Formula  Symmetry  Method  Result
chalcopyrite CuGaS₂  -  r2SCAN meta-GGA  formation energy -0.71 eV/atom
K₂Li₂Be₃F₁₀  Fdd2, orthorhombic  r²SCAN+rVV10  static dielectric constant 6.1
NaSn₂As₂  R3̄m, rhombohedral  phonons alone in PBEsol, at 300 K  mean free path of electrons at 300 K 3.8 nm
CaAuAs  P-62m  r2SCAN meta-GGA  density 8.20 g/cm³; energy above competing phases 67 meV/atom; cohesive energy 3.72 eV/atom; states at Fermi level 0.03 per eV per atom